{"formula": "α-cristobalite SiO2(101) surface with 4.9 single silanol groups/nm²", "case": "reaction O-Ta(NMe2)4* + NH2 → O-Ta(NMe2)3(NMeCH2)* + NH3 (hydrogen abstraction by a radical; following O-H* + Ta(NMe2)5 → O-Ta(NMe2)4* + HNMe2; the grafted Ta is bonded to one O of the surface), 1.63 nm² cell", "xc": "r²SCAN+rVV10", "remark": "not checked against measurements; depends by tenths of an eV on whether the radical is hydrogen-bonded; depends on whether the radical takes a hydrogen bond", "Ea (from the adsorbed state) [eV]": 0.01, "energy of the transition state with respect to the infinitely separated reactants [eV]": -0.13, "Ea,rev (from adsorbed products) [eV]": 0.96, "overall activation energy (maximum energy increase from any state to any later state, including desorption) [eV]": 0.14}